Computed values

We ran r²SCAN with a full core hole on the mean spectrum of 8 random O atoms in amorphous In-Ga-Zn oxide (In:Ga:Zn = 1:4:1) (defect-free, quenched sample 2, 1 eV broadening, energy scale calibrated to ZnO's measured peak) (remark: not checked against measurements; a learned potential made the glass) and found that its peak cross-section of the O K-edge absorption (the only peak) is 1.11 Mb.
When near-interface regular Si–O bond, a-HfO2 on a-SiO2 (1.3 Å into the amorphous SiO2 from interface 1, total charge 0, reaction: among the atoms of Si-O + HCl, a step that breaks Cl-H and forms O-H and Si-Cl) is calculated with HISS (remark: one path at one site in one model; not checked against measurements), the energy of the initial state relative to the neutral site alone and HCl in the gas is 0.67 eV and the energy of the final state relative to the neutral site alone and HCl in the gas is 3.28 eV.
We ran r²SCAN+rVV10 on the reaction N-H* + Ge(OMe)4 → N-Ge(OMe)3* + MeOH (first ligand exchange) on β-phase Si3N4(0001) at coverages of 6.0 NH2 nm⁻² and 6.0 NH nm⁻² (cell area 1.50 nm²) (remark: charges from the smooth valence density) and found that its Bader charge of the reacting N atom at the transition state is -1.70 e, its Bader charge of the reacting H atom at the transition state is 0.56 e, its Bader charge of the reacting Ge atom at the transition state is 2.37 e and its Bader charge of the reacting O atom at the transition state is -1.21 e.
We ran HSE06 (partly with r²SCAN force constants) + T-matrix on a Na interstitial (Na_i) in wurtzite GaN (net charge +1 e) (remark: not checked against measurements; the defect's scattering is probably a little low; a charged defect's resonance can depend on the cell's size) and found that its lowest resonant phonon-scattering frequency (sharp or broad, from the scattering phase shifts) is 7.9 THz.